Simulation summary

Q: What does optB88-vdW//r2SCAN+rVV10 give for the reaction Ru(C6H6)(chd) → C12H13Ru* + H* (by C-H scission; Ru(C6H6)(chd) = (benzene)(1,3-cyclohexadiene)ruthenium) at a full inhibitor layer of bis(dimethylamino)dimethylsilane (bound by SiMe2(NMe2)2 → SiC6H17N2* + ½ H2; 1.9 per nm²) on clean (0001) surface of ruthenium (lateral cell area: 1.57 nm²) (remark: not checked against measurements; the inhibitors move aside, over an unknown barrier)?
A: The ΔE_rxn (separated reactants → adsorbed products) is -0.37 eV.

Q: What does detailed balance with unit sticking on r2SCAN+rVV10//rev-vdW-DF2 give for Al(C2H5)2Cp adsorbed on Al/Ir-terminated IrAl(110) (remark: the same calculation in rev-vdW-DF2 missed its lab check on binding energies)?
A: The log10 of the desorption rate constant in s⁻¹ at 200 °C is -19.5, the log10 of the desorption rate constant in s⁻¹ at 300 °C is -12.4 and the log10 of the desorption rate constant in s⁻¹ at 400 °C is -7.4.

Q: What does r2SCAN+rVV10 give for one adsorbed Ti atom on an Cu(111) substrate (remark: this method missed its lab check on metal adatoms)?
A: The E_ads (vs. isolated atom, negative = bound) is -3.407 eV.

Task: estimate the B2GP-PLYP-D3(BJ)//ωB97X-D3(BJ) result for electron-impact ion-pair formation from gas-phase Ru(CO)3(NH3) producing Ru(CO)3⁻ and NH3⁺ (remark: not checked against measurements).
Answer: 0 K thermochemical limit for the reaction 9.63 eV

Task: estimate the ωB97M-V//ωB97X-D3(BJ) result for the reactant complex of the gas-phase protolysis Rh(Me-amd)(CO)2 + HI → RhI(CO)2 + HMe-amd (singlet; HMe-amd: N,N'-dimethylacetamidine, Me-amd: N,N'-dimethylacetamidinate) (remark: not checked against measurements).
Answer: 298 K enthalpy referenced to the isolated reactants -29.4 kJ mol⁻¹

Task: estimate the collision-limit rate theory on PW6B95-D3(BJ)//ωB97X-D3(BJ) result for the gas-phase protolysis Co(tmeda)Cl2 + CH3OH → Co(tmeda)(CH3O)Cl + HCl (tmeda: tetramethylethylenediamine) (remark: the same calculation in ωB97M-V missed its lab check on rates; no saddle was found, and the real rate may be far lower).
Answer: upper bound on log10(k∞/cm³ molecule⁻¹ s⁻¹) at 100 °C -23.4, upper bound on log10(k∞/cm³ molecule⁻¹ s⁻¹) at 200 °C -20.5, upper bound on log10(k∞/cm³ molecule⁻¹ s⁻¹) at 300 °C -18.7 and upper bound on log10(k∞/cm³ molecule⁻¹ s⁻¹) at 400 °C -17.3

Task: estimate the ωB97M-V//r2SCAN+rVV10 result for the reaction Ru(tmm)(CO)3 → Ru(tmm)(CO)2* + CO (Ru(tmm)(CO)3 = tricarbonyl(trimethylenemethane)ruthenium) at a full inhibitor layer of HCOOH (bound by HCOOH + OH* → CHO2* + H2O; 1.4 per nm²), less one molecule per cell, on methylated amorphous SiO2 with 2.8 × 10¹⁴ Si-CH3/cm² and 1.4 × 10¹⁴ OH/cm² (SiOCH model) (lateral cell area: 1.45 nm²) (remark: not checked against measurements; one patch of a glass that a learned potential made; the slab may have a lower form).
Answer: ΔE_rxn (separated reactants → adsorbed products) 0.60 eV and ΔEr for non-interacting reactants going to non-interacting products 0.85 eV

Q: What does r²SCAN give for a W-for-Al substitution in Ni-Al compound Ni2Al3 in P-3m1 (2d Wyckoff site of Al) (remark: not checked against measurements)?
A: The formation energy relative to the most stable W site in the extreme Ni-rich limit, where a native defect has zero formation energy is 0.76 eV, the formation energy relative to the most stable W site in the extreme Al-rich limit, where a native defect has zero formation energy is 1.42 eV and the defect formation energy relative to the lowest-energy W site, with chemical potentials halfway between their extremes is 1.09 eV.